Calculated properties

amorphous HfO2 with 6.7 OH per nm², reaction C7H18NO3Si* + H* → C7H19NO3Si at a full inhibitor layer of (3-aminopropyl)triethoxysilane (bound by APTES + H* → SiC7H18NO2* + C2H6O; 1.7 per nm²), 1.19 nm² cell by transition-state theory on r2SCAN+rVV10 (remark: this method missed its lab check on layers' densities and losses; one patch of a glass that a learned potential made; the reference surface relaxed to a lower form) => Arrhenius activation energy of the forward reaction at 250 °C 1.21 eV, log10 of the forward-reaction A-factor (in 1/s) at 250 °C 13.2, common logarithm of the forward-reaction rate coefficient in s⁻¹ at 250 °C 1.6, log kb (base 10, backward reaction, s⁻¹) at 250 °C 12.5, activation energy from the local Arrhenius slope for gaseous product desorption at 250 °C 2.78 eV, log10 of the pre-exponential factor for product desorption in s⁻¹ at 250 °C 22.4
bare TiN(100), reaction Mo(CO)6 → Mo(CO)5* + CO* at a full inhibitor layer of acetylacetone (enol) (bound by Hacac → C5H7O2* + ½ H2; 3.4 per nm²), less one molecule per cell,, 1.78 nm² cell by r2SCAN+rVV10 => transition-state Bader charge of the reacting Mo atom 1.40 e, transition-state Bader charge of the reacting C atom 0.65 e
methylated amorphous SiO2 (a model of SiOCH), with 2.8 Si-CH3 and 1.4 OH per nm², bis(N,N'-diisopropylacetamidinato)cobalt adsorbed, 1.45 nm² cell by transition-state theory on rev-vdW-DF2//r2SCAN+rVV10 (remark: not checked against measurements; one patch of a glass that a learned potential made; the slab may have a lower form) => Arrhenius activation energy Ea,des for desorption of the intact molecule, T = 250 °C 0.94 eV, log10(k_des/s⁻¹) for molecular desorption at 150 °C 8.9, log10(k_des/s⁻¹) for molecular desorption at 250 °C 11.1, log10(k_des/s⁻¹) for molecular desorption at 350 °C 12.6
W(110) (clean surface), reaction Hf(NMe2)4 → Hf(NMe2)3* + NMe2* (Hf(NMe2)4 = tetrakis(dimethylamido)hafnium) at a full inhibitor layer of (tert-butyl)(dimethylamino)dimethylsilane (bound by SiMe2(tBu)(NMe2) → SiC8H20N* + ½ H2; 2.0 per nm²), in-plane cell area 1.48 nm² by r2SCAN+rVV10 (remark: the inhibitors move aside, over an unknown barrier) => transition-state Bader charge of the reacting W atom 0.21 e, transition-state Bader charge of the reacting Hf atom 2.35 e, transition-state Bader charge of the reacting N atom -1.15 e